Simulation summary

an isolated slab with 2 metal-atom layers built from bulk P21/c HfO2 in the (010) orientation (bare surfaces) was studied in r2SCAN+rVV10 (remark: the same calculation in HSE06 missed its lab check; it may have no barrier to the lower form; only metastable; the k-mesh can miss a band edge), where its ionisation potential from the bulk valence band maximum averaged over the two faces equals 7.41 eV.

a Pca2_1 ZrO2 (101) slab in vacuum (8 cation layers) (P ∥ c, 1 H2O(ads) per face, 37 Å² cell) was studied in one-shot HSE06 on r2SCAN+rVV10 orbitals and geometries (remark: this method missed its lab check; it may have no barrier to the lower form; sensitive to the arrangement of H; only metastable; the k-mesh can miss a band edge), where its ionization energy from the bulk VBM at the positive polar surface equals 6.81 eV and its ionization energy (IE) from the bulk VBM at the face with negative polarization charge equals 8.83 eV.

a free-standing (101) film of 5 cation layers cut from tetragonal (P42/nmc) Hf0.5Zr0.5O2 (indexed on a 3.6 × 3.6 × 5.2 Å cell, Hf and Zr in alternate planes, with 3 H2O taken up on each face per 45 Å² cell) was studied in one-shot HSE06 on r2SCAN+rVV10 orbitals and geometries (remark: not checked against measurements; it may have no barrier to the lower form; sensitive to the arrangement of H; only metastable; the k-mesh can miss a band edge), where its ionisation energy on the higher-vacuum-level side equals 7.27 eV, its depth of the valence band maximum below the lower of the two surface vacuum levels equals 6.97 eV, its electron affinity referenced to the higher of the slab's two vacuum levels equals 1.04 eV, its χ (surface with lower E_vac) equals 0.75 eV and its calculated bandgap energy (counting any surface states) equals 6.23 eV.